First-principles data

## C6H14Cl4CoN2 [P21/c, monoclinic]
r²SCAN+rVV10 results
net magnetization: 0.1 μB/atom

## Ga3N2As [R32, rhombohedral]
rVV10 results
calculated Eg (direct): 1.329 eV

## Sr2AgMg [P21/m, monoclinic]
PET-OMat-S (machine-learned potential) results
bulk modulus B: 21 GPa

## C16H24F4CuN2 [C2, monoclinic]
N12 results
net magnetization: 0.0 μB/atom